First-principles data

one-shot HSE06 on r²SCAN+rVV10 orbitals and geometries gives a polar o-phase (Pca21) Hf₀.₅Zr₀.₅O₂ (101) film with 16 layers of metal ions and vacuum on both sides (c-axis polarization, alternating hafnium and zirconium planes, uncovered surfaces) (remark: this method missed its lab check; it may have no barrier to the lower form; only metastable; the k-mesh can miss a band edge) an ionization energy from the bulk VBM at the positive polar surface of 5.12 eV and a depth of the bulk valence band maximum below the vacuum level of the negative polar face of 9.12 eV.